According to r²SCAN, an O atom (bonded to 1 In, 2 Ga and 1 Zn; 3.62 Å from the defect) at interstitial H (charge +1; as a hydroxyl; nearest metals Ga at 2.3 Å, Zn at 2.6 Å, In at 2.8 Å, In at 2.9 Å and In at 3.0 Å) in amorphous InGaZnO4 (remark: such values missed their lab check; a learned potential made the glass; includes a lasting rearrangement of the glass; the sign means little, as η is near 1) has a ¹⁷O QCC (C_Q) of 2.57 MHz and an EFG asymmetry parameter η of 0.90. At the r²SCAN with semicore states level, an O atom (bonded to 2 In and 1 Zn at 1.92 to 2.15 Å) in amorphous oxide of In and Zn in the atomic ratio 1:3 (sample 1, generated by quenching, no defect introduced) (remark: such values missed their lab check; a learned potential made the glass) shows a ¹⁷O QCC (C_Q) of 3.49 MHz.